{"formula": "substitutionally Mo-doped Zn2SnO4 (P4122) (6.25% of Zn sites, 1.5×10²¹ cm⁻³)", "case": "ordered neutral dopants, site CN = 6 (O neighbors), undoped-host lattice (r2SCAN), w/o SOC", "xc": "TASK on r²SCAN geometries", "remark": "not checked against measurements", "Mo d-band center (minority spin, in the conduction band) relative to the valence band maximum [eV]": 5.53, "onset of the minority-spin Mo d-derived conduction-band states above the VBM [eV]": 4.95, "highest energy of the minority-spin Mo d-like states in the conduction band above the top of the valence band [eV]": 5.98, "filling of the minority-spin CB level with Mo d character [%]": 0.0, "share on Mo of the minority-spin Mo d level in the conduction band [%]": 62}